First-principles data

formula & space group & system & expt. & method & result \\
\hline
Cu1 Pd2 Sn1 & P-6m2 & - & Cu1 Pd2 Sn1 (cabriite, Pmmm): density = 11.1 g/cm³ & PBEsol & a-axis lattice constant 3.844 Å; unit-cell parameter c 5.509 Å; theoretical density 9.308 g/cm3; avg. NN distance rNN 2.599 Å \\
Ca1 O6 Sn2 Sr1 & Fm-3m & under an applied pressure of 7.5 GPa & - & PBEsol & a-axis lattice constant 7.958 Å; theoretical density 6.077 g/cm3; avg. NN distance rNN 2.154 Å; minimum first-shell distance around Sn 1.989 Å; maximum distance from Sn to its first-shell neighbors 1.989 Å; volume strain εV -4.130 % \\
Hf2ZrCN2 & Imm2 & - & - & PBE & a-axis lattice constant 3.249 Å; cell length b 4.588 Å; unit-cell parameter c 9.766 Å; theoretical density 11.14 g/cm3; avg. NN distance rNN 2.273 Å \\
Eu1 Ge2 Ni3 & P6/mmm & - & - & PBE+U & a-axis lattice constant 5.453 Å; unit-cell parameter c 3.700 Å \\
ZnNiPCl & I-4m2 & at 1.5 GPa & - & PBE & a-axis lattice constant 4.603 Å; unit-cell parameter c 12.65 Å; theoretical density 4.720 g/cm3; avg. NN distance rNN 2.346 Å; minimum first-shell distance around Zn 2.325 Å; maximum distance from Zn to its first-shell neighbors 2.723 Å \\
Hf1 Pt1 S2 Te2 & - & free-standing 2D crystal, +1.5% uniaxial strain along the shortest lattice vector & - & PBE & a-axis lattice constant 3.780 Å; cell length b 6.253 Å; avg. NN distance rNN 2.573 Å; vertical height h between the lowest and highest atoms 3.760 Å; minimum first-shell distance around Hf 2.540 Å; maximum distance from Hf to its first-shell neighbors 2.540 Å \\
Ge5 Sn3 & Cm & - & - & r²SCAN & a-axis lattice constant 15.87 Å; cell length b 4.233 Å; unit-cell parameter c 7.354 Å; theoretical density 5.450 g/cm3; avg. NN distance rNN 2.561 Å; β (conventional cell) 117.5 deg \\
Cd1 O2 Sn1 & P4/nmm & under an applied pressure of 1.5 GPa & - & rVV10 & a-axis lattice constant 4.070 Å; unit-cell parameter c 7.908 Å; theoretical density 6.671 g/cm3; avg. NN distance rNN 2.249 Å; minimum first-shell distance around O 2.230 Å; maximum distance from O to its first-shell neighbors 2.306 Å \\
Co2 Fe3 Mn1 & P-3m1 & (0001) biaxial strain, ε = +1.5% & - & PBEsol & a-axis lattice constant 4.013 Å; unit-cell parameter c 4.798 Å; theoretical density 8.445 g/cm3; avg. NN distance rNN 2.396 Å; minimum first-shell distance around Co 2.395 Å; maximum distance from Co to its first-shell neighbors 2.452 Å \\
Hf1 O6 Sn1 Zn2 & R3 & +1% [11-20] uniaxial strain & - & PBEsol & a-axis lattice constant 5.273 Å; unit-cell parameter c 14.13 Å; theoretical density 7.621 g/cm3; avg. NN distance rNN 2.001 Å; minimum first-shell distance around Zn 1.978 Å; maximum distance from Zn to its first-shell neighbors 2.004 Å \\
CdI2-type HfS2 & - & (0001) biaxial strain, ε = -1% & unstrained HfS2 (P-3m1): density = 6.03 g/cm³; unstrained HfS2 (hexagonal, P-3m1): a = 3.63, c = 5.86 Å & PBE+D3(BJ) & a-axis lattice constant 3.562 Å; unit-cell parameter c 5.776 Å; theoretical density 6.347 g/cm3; avg. NN distance rNN 2.528 Å; minimum first-shell distance around S 2.528 Å; maximum distance from S to its first-shell neighbors 2.528 Å \\
Mo3 Se3 Te5 W1 & P3m1 & - & - & rev-vdW-DF2 & a-axis lattice constant 3.446 Å; unit-cell parameter c 27.38 Å; theoretical density 7.940 g/cm3; avg. NN distance rNN 2.657 Å \\
Mn2 Nb2 Sc1 Ta1 & Imm2 & - & - & PBEsol & a-axis lattice constant 5.100 Å; cell length b 5.400 Å; unit-cell parameter c 6.913 Å; theoretical density 9.098 g/cm3; avg. NN distance rNN 2.626 Å; minimum first-shell distance around Ta 2.791 Å \\
Ca1 K5 P3 Sr1 & I-4m2 & - & - & PBE & a-axis lattice constant 5.257 Å; unit-cell parameter c 24.02 Å; theoretical density 2.082 g/cm3; avg. NN distance rNN 3.278 Å \\
Hf4ZrSe10 & P-3m1 & - & - & PBE+D3(BJ) & a-axis lattice constant 3.722 Å; unit-cell parameter c 30.34 Å; theoretical density 7.275 g/cm3; avg. NN distance rNN 2.671 Å; minimum first-shell distance around Hf 2.667 Å; maximum distance from Hf to its first-shell neighbors 2.668 Å \\
Ba1 Ca1 O6 Ti2 & P4/mmm & (001) biaxial strain, ε = +1% & - & PBEsol & a-axis lattice constant 3.947 Å; unit-cell parameter c 7.754 Å; theoretical density 5.073 g/cm3; avg. NN distance rNN 2.103 Å; minimum first-shell distance around Ti 1.882 Å; maximum distance from Ti to its first-shell neighbors 1.995 Å \\
As1 Co2 Cu1 & Pnma & - & - & PBE & a-axis lattice constant 6.603 Å; cell length b 6.774 Å; unit-cell parameter c 4.570 Å \\
HfVO4 & P21 & +1% biaxial strain in the (010) plane & - & PBE & a-axis lattice constant 5.652 Å; cell length b 4.701 Å; unit-cell parameter c 5.689 Å; theoretical density 7.037 g/cm3; avg. NN distance rNN 1.916 Å; minimum first-shell distance around V 1.818 Å \\
Ge5 N8 Si1 & I-4 & (001) biaxial strain, ε = -2% & - & PBE & a-axis lattice constant 6.694 Å; unit-cell parameter c 6.917 Å; theoretical density 5.393 g/cm3; avg. NN distance rNN 1.811 Å; minimum first-shell distance around Ge 1.838 Å; maximum distance from Ge to its first-shell neighbors 1.870 Å \\
Ru5 Ta3 W2 & P2/m & - & - & PBE & a-axis lattice constant 6.964 Å; cell length b 2.999 Å; unit-cell parameter c 7.546 Å; theoretical density 15.06 g/cm3; avg. NN distance rNN 2.639 Å; β (conventional cell) 97.87 deg \\
F6 K2 Mn1 Na1 & I4/mmm & (001) biaxial strain, ε = +1.2% & unstrained F6 K2 Mn1 Na1 (tetragonal distorted elpasolite, I4/mmm): a = 5.778, c = 8.577 Å & PBE & a-axis lattice constant 5.949 Å; unit-cell parameter c 8.741 Å; theoretical density 2.900 g/cm3; avg. NN distance rNN 2.192 Å; minimum first-shell distance around Na 2.243 Å; maximum distance from Na to its first-shell neighbors 2.312 Å \\
AgAu2 & Cmcm & +1% biaxial strain in the (001) plane & - & PBE & a-axis lattice constant 4.214 Å; cell length b 12.49 Å; unit-cell parameter c 4.094 Å; theoretical density 15.47 g/cm3; avg. NN distance rNN 2.916 Å; minimum first-shell distance around Ag 2.922 Å \\
Nb1 O4 Ta1 & Cmmm & - & - & PBE & a-axis lattice constant 7.033 Å; cell length b 7.037 Å; unit-cell parameter c 2.910 Å; theoretical density 7.790 g/cm3; avg. NN distance rNN 2.031 Å \\
Mn2PCl & P3m1 & no spin & - & PBEsol & a-axis lattice constant 2.830 Å; unit-cell parameter c 7.399 Å; theoretical density 5.706 g/cm3; avg. NN distance rNN 2.204 Å \\